| Formula | System | Theory | Remark | ΔIP vs. bare film (bulk VBM reference, mean of both surfaces) [eV] |
|---|---|---|---|---|
| a free-standing (100) film of 6 cation layers cut from non-polar orthorhombic (Pbcn) ZrO2 | indexed on a 5.0 × 5.6 × 5.2 Å cell, with 1 × (O replaced by NH) on each face per 29 Å² cell | HSE06 on r²SCAN+rVV10 geometries | not checked against measurements; the Pbcn crystal isn't quite a minimum; the bare film is only metastable; it may have no barrier to the lower form; sensitive to the arrangement of H; only metastable | -1.18 |